r²SCAN+rVV10 gives the reaction Hf(MeCp)2Me2 → C14H19Hf* + H* (by C-H scission; Hf(MeCp)2Me2 = dimethylbis(methylcyclopentadienyl)hafnium) on bare Co(0001) (1.47 nm² cell) a dTS(C–H) of the bond cleaved in the reaction of 1.62 Å, a TS imaginary frequency (lower bound) of 914 1/cm and a ZPE contribution to the energy of the transition state measured from the separated reactants of -0.30 eV.